Formula; System; Theory; Remark; Zn 2p core-level binding energy shift relative to the Zn average in the defect-free film [eV]
amorphous InGaZnO4 generated with a cooling rate of 270 K/ps; "Zn atom (neighbours O at 1.95, 2.01, 2.04 and 2.47 Å; H at 1.70 Å; nearest metal Zn at 3.01 Å; 1.7 Å from the defect) at an O vacancy holding one H (charge +1; as H on metal; the missing O was bonded to 2 In and 2 Zn; nearest metals Zn at 1.7 Å, Zn at 2.0 Å, In at 2.1 Å, In at 3.0 Å and In at 3.5 Å)"; LAK ΔSCF on r2SCAN geometries; "not checked against measurements; a learned potential made the glass; without the cell's charged background, about 0.2 eV higher per unit of positive charge"; 0.54
a-In–Ga–Zn–O with cation ratio In:Ga:Zn = 1:1:4; "Zn atom (with a share of the trapped electrons; neighbours O at 1.96, 1.99 and 2.04 Å; nearest metal Zn at 2.48 Å; 2.11 Å from the defect) at an O vacancy holding one H (charge -1; as H on metal; the missing O was bonded to 1 In, 1 Ga and 2 Zn; nearest metals Zn at 1.6 Å, In at 1.6 Å, Zn at 2.1 Å, Zn at 2.4 Å and Ga at 2.9 Å)"; HSE06 ΔSCF on r2SCAN geometries; "not checked against measurements; a learned potential made the glass; it may ionize in a larger cell; metals trap two of the electrons, and in HSE06 such forms are almost never as stable as charge +1; without the cell's charged background, about 0.2 eV higher per unit of positive charge"; -0.06